DFT results

* RbFeF4 (rubidium tetrafluoroferrate(III)) (P4/mmm): r²SCAN+U minimum Fe–F interatomic distance 1.89 Å, minimum Rb–F interatomic distance 3.05 Å
* MgPd5Sb (P4/mmm): r²SCAN minimum Pd–Sb interatomic distance 2.64 Å, minimum Mg–Pd interatomic distance 2.79 Å, Pd–Pd nearest-neighbor distance 2.79 Å
* RbUTaO6 (Imma): r²SCAN minimum Ta–O interatomic distance 1.95 Å, minimum U–O interatomic distance 2.06 Å, minimum Rb–O interatomic distance 3.15 Å
* Ca2MnO3 (Immm): r²SCAN+U minimum Mn–O interatomic distance 2.27 Å, minimum Ca–O interatomic distance 2.32 Å
* Tl3Y2SbS6 (C2/m): r²SCAN+rVV10 minimum Y–S interatomic distance 2.74 Å, minimum Sb–S interatomic distance 2.75 Å, minimum Tl–S interatomic distance 3.19 Å
* LaSbTe (Pnma): r²SCAN+rVV10 Sb–Sb nearest-neighbor distance 2.90 Å, minimum La–Te interatomic distance 3.29 Å
* TlAg2AlF6 (R-3): r²SCAN minimum Al–F interatomic distance 1.81 Å, minimum Ag–F interatomic distance 2.34 Å, minimum Tl–F interatomic distance 2.71 Å
* Na6TlF12 (R-3): r²SCAN F–F nearest-neighbor distance 1.99 Å, minimum Tl–F interatomic distance 2.16 Å, minimum Na–F interatomic distance 2.23 Å
* Mg3Ag6Ga2 (C2/m): r²SCAN minimum Ag–Ga interatomic distance 2.62 Å, minimum Mg–Ag interatomic distance 2.80 Å
* Ce4S3Cl (Cmmm): r²SCAN minimum Ce–S interatomic distance 2.82 Å, minimum Ce–Cl interatomic distance 2.98 Å
* Y3Fe7Al2 (R-3m): r²SCAN minimum Fe–Al interatomic distance 2.54 Å, Fe–Fe nearest-neighbor distance 2.54 Å, minimum Y–Fe interatomic distance 2.98 Å, minimum Y–Al interatomic distance 3.02 Å
* PdPtAgAu (R3m): r²SCAN Ag–Ag nearest-neighbor distance 2.81 Å, Au–Au nearest-neighbor distance 2.81 Å, Pd–Pd nearest-neighbor distance 2.81 Å, Pt–Pt nearest-neighbor distance 2.81 Å
* CaMg7 (Fm-3m): r²SCAN minimum Ca–Mg interatomic distance 3.29 Å, Mg–Mg nearest-neighbor distance 3.29 Å
* La2AgAl4Ge3 (P-4m2): r²SCAN minimum Al–Ge interatomic distance 2.59 Å, minimum Ag–Al interatomic distance 2.60 Å, minimum La–Al interatomic distance 3.31 Å
* Sc6SnAs2S3 (C2/m): r²SCAN minimum Sc–S interatomic distance 2.61 Å, minimum Sc–As interatomic distance 2.68 Å, minimum Sc–Sn interatomic distance 2.81 Å
* La3Ni2Ag2Si4 (Immm): r²SCAN minimum Ni–Si interatomic distance 2.35 Å, Si–Si nearest-neighbor distance 2.38 Å, minimum Ag–Si interatomic distance 2.51 Å, minimum La–Ni interatomic distance 3.13 Å, minimum La–Si interatomic distance 3.23 Å
* Mn13Si3 (P4mm): r²SCAN Mn–Mn nearest-neighbor distance 2.52 Å, minimum Mn–Si interatomic distance 2.57 Å
* SrAg2InF8 (P-1): r²SCAN minimum In–F interatomic distance 2.10 Å, minimum Ag–F interatomic distance 2.20 Å, minimum Sr–F interatomic distance 2.45 Å
* MoNi14Rh (Amm2): r²SCAN Ni–Ni nearest-neighbor distance 2.46 Å, minimum Ni–Rh interatomic distance 2.49 Å, minimum Mo–Ni interatomic distance 2.50 Å
* RbNa3Be4Cl12 (R32): r²SCAN+rVV10 minimum Be–Cl interatomic distance 1.92 Å, minimum Na–Cl interatomic distance 2.71 Å, minimum Rb–Cl interatomic distance 3.28 Å
* LiZr(CO3)(PO4) (P21): r²SCAN minimum C–O interatomic distance 1.22 Å, minimum P–O interatomic distance 1.52 Å, minimum Li–O interatomic distance 1.91 Å, minimum Zr–O interatomic distance 2.04 Å
* MgNi2Ga2 (P-3m1): r²SCAN minimum Ni–Ga interatomic distance 2.38 Å, minimum Mg–Ni interatomic distance 2.51 Å
* Ti4Fe5Ga (P4/mmm): r²SCAN minimum Ti–Fe interatomic distance 2.50 Å, minimum Fe–Ga interatomic distance 2.52 Å
* Mg4RhPd3 (R-3m): r²SCAN minimum Mg–Rh interatomic distance 2.67 Å, minimum Mg–Pd interatomic distance 2.69 Å